Computed values

Formula; Case; Theory; Remark; Result
the aqueous cleavage of the Ti-N bond of Ti(OH)3-NHTi(OH)3 (a cluster model of the oxidised surface of a nitride of Ti) by HBr; 3 further explicit waters, etchant at 1 mol/L, its parts already together, a path on which the metal first binds the new group; ωB97M-V/SMD//B3LYP-D4; "this method missed its lab check; no saddle was found, so a constrained structure stands in for it; includes the metal's uptake of water; the metal may hold too few waters; forms with a further bridge, which can be much lower, were left out"; second-step (Ti–N bond scission) transition-state electronic energy relative to the reactants at infinite separation -96.7 kJ mol⁻¹
H3O⁺-assisted cleavage of the W–O bond by HF in water for the WO2(OH)-OWO2OH cluster model of WO3; 1 M pre-complexed etchant, +3 explicit H2O, new metal-ligand bond forms first; ωB97M-V/SMD//B3LYP-D4; "this method missed its lab check; no saddle was found, so a constrained structure stands in for it; includes the metal's uptake of water; the metal may hold too few waters; forms with a further bridge, which can be much lower, were left out"; second-step (W–O bond scission) transition-state electronic energy relative to the reactants at infinite separation -100.6 kJ mol⁻¹
the aqueous oxidation of the Si-C bond of SiF3-CH2SiH3 (a cluster model of SiC or SiCO) by H2SO5; 3 further explicit waters, etchant at 1 mol/L, its parts already together, multistep oxidation; ωB97M-V/SMD//B3LYP-D4; "this method missed its lab check; probably too high, as this functional overestimates saddles with a long O-O bond"; SCF energy of TS2 relative to the separated reactants, C-O bond making, Si-C and O-O bond rupture with H transfer 89.0 kJ mol⁻¹